formula; system; method; remark; result
tetragonal (P42/nmc) Hf0.5Zr0.5O2 doped with 6.25 at.% Ce (cation basis); epitaxially strained to the (111) plane of the polar phase at -2% biaxial strain, in its own lowest-energy orientation, single Hf15Zr15Ce2O64 SQS; r2SCAN+rVV10; the tetragonal cell is distorted, and is tetragonal only on average; "average Bader charge of Ce 2.42 e; average Bader charge of Hf 2.72 e; average Bader charge of Zr 2.69 e; average Bader charge of O -1.34 e"
tetragonal (P42/nmc) ZrO2 doped with 6.25 at.% Ce (cation basis); epitaxially strained to the (111) plane of the polar phase at -1% biaxial strain, in its own lowest-energy orientation, single Zr30Ce2O64 SQS; r2SCAN+rVV10; -; "average Bader charge of Ce 2.42 e; average Bader charge of Zr 2.70 e; average Bader charge of O -1.34 e"